{"formula": "interfacial As-vacancy–2H complex at the Al2O3/GaAs(001) interface with Ga termination", "case": "1.7 Å into GaAs from interface 1 (cation-terminated top (001) face of GaAs, in contact with Al2O3)", "xc": "r2SCAN meta-GGA", "remark": "one site in one model; the defect moves or rebonds away from this site; includes a wider rearrangement of the stack; a lower state of another sort isn't counted; not checked against measurements", "binding energy (positive if bound) relative to 2 separate atoms of interstitial H 8.1 Å into the GaAs (Fermi level at the VBM of GaAs) [eV]": 2.52, "binding energy (positive if bound) relative to 2 separate atoms of interstitial H 8.1 Å into the GaAs (Fermi level at mid-gap of GaAs) [eV]": 3.95}